HSE06 gives ordered In₀.₅Ga₀.₅As₀.₂₅Sb₀.₇₅ (Amm2) an enthalpy of formation of -0.24 eV/atom.